Computed values

Sc₁₈In₁₂Te₃₆Cl (P1̄), ISPIN = 1 by r²SCAN+rVV10 -> enthalpy of formation -1.0 eV/atom